Calculated properties

At the r2SCAN+rVV10 level, the reaction N2H4 → NHNH2* + H* (dissociative adsorption) on clean InAs(110) (surface cell area 1.57 nm²) shows a H-As distance at the transition state (a bond that the reaction forms) of 1.61 Å, a N-In distance at the transition state (a bond that the reaction forms) of 2.17 Å, a H-N distance at the transition state (a bond that the reaction breaks) of 1.70 Å and a lower bound on the transition state's imaginary frequency of 270 cm-1.